Calculated properties

* Pb₄Sn₄S₄TeSe₃ in Cm: r2SCAN lattice parameter a 27.85 Å, lattice constant b 4.267 Å, c 7.595 Å, lattice parameter β (conventional cell) 94.60 °
* Ru3NiAl6 in Amm2, neutral Al vacancy (site 2 of 6), 30-atom cell, from the pure elements: WC (remark: doubtful: it includes the strain energy of another functional's geometry) ΔEf 2.28 eV